* Ga5Al2As6Sb (R3m): r2SCAN+D3(BJ) calculated widest gap near the Fermi level 0.253 eV, calculated gap between filled and empty levels 0.253 eV